Simulation summary

| Crystal | Case | Method | Remark | Result |
|---|---|---|---|---|
| H3PO4-assisted hydrolysis of the Si–N bond in the silicon nitride cluster model Si(NH2)2(OH)-NHSiH3 in aqueous solution | 3 additional explicit H₂O, etchant at 1 mol L⁻¹, associative reaction path | ωB97M-V/C-PCM//B3LYP-D4 | this method missed its lab check; the vibrations don't confirm a saddle | Gibbs free energy of the first transition state (Si-O bond formation) relative to the separated reactants at 25 °C 24.2 kJ mol⁻¹ |
| aqueous cleavage of the Sn-O bond of Sn(CH3)(OH)2-OSn(OH)2CH3 (a cluster model of a tin-oxo resist) by Cl⁻ | extra explicit waters: 3, etchant: 1 M, path: new group binds to the metal first | r2SCAN-D4/SMD//B3LYP-D4 | this method missed its lab check; in ωB97M-V/SMD it lies below a neighboring minimum, so is no barrier from that side; includes the metal's uptake of water; the metal may hold too few waters; forms with a further bridge, which can be much lower, were left out | Gibbs free energy of the first transition state (Sn-Cl bond formation) relative to the separated reactants at 25 °C -4.0 kJ mol⁻¹ |
| reaction in water of the HF2⁻ anion with the silicon nitride model compound SiF3-NHSi(OH)3 to break the Si–N bond | 3 additional explicit H₂O, etchant at 1 mol L⁻¹, associative reaction path | LC-ωPBE-D3(BJ)/SMD//B3LYP-D4 | this method missed its lab check; the vibrations don't confirm a saddle | Gibbs energy of activation for TS1 measured from the separated reactants (Si-F formation and H transfer, 25 °C) 21.2 kJ mol⁻¹ |
| the aqueous cleavage of the Ti-N bond of Ti(NH2)3-NHTi(NH2)3 (a cluster model of a nitrogen-rich nitride of Ti) by H2O2 (keeping its O-O bond) | 3 further explicit waters, etchant at 1 mol/L, a path on which the metal first binds the new group | LC-ωPBE-D3(BJ)/SMD//B3LYP-D4 | this method missed its lab check; in ωB97M-V/SMD it lies below a neighboring minimum, so is no barrier from that side; includes the metal's uptake of water; the metal may hold too few waters; forms with a further bridge, which can be much lower, were left out | Gibbs energy of activation for TS1 measured from the separated reactants (Ti-O formation and H transfer, 25 °C) -383.1 kJ mol⁻¹ |